Simulation summary

According to PBEsol ΔSCF on r2SCAN+rVV10 geometries, a surface Pt atom (bonded to H and 9 Pt; 0.1 Å above the adsorbate-free surface's top heavy atom; one of 2 alike) beside reacted dicobalt hexacarbonyl tert-butylacetylene (split into C12H9Co2O6 (on Pt) and H (on Pt)) on adsorbate-free Pt(111) (surface coverage 0.94 nm⁻²) (remark: its lab check passed, but had no case like this; other products may be lower) has a Pt 4f7/2 core-level binding energy (CLBE, Fermi-level reference, aligned to one measured peak) of 70.88 eV and a Pt 4f7/2 binding energy shift relative to the substrate peak of -0.19 eV.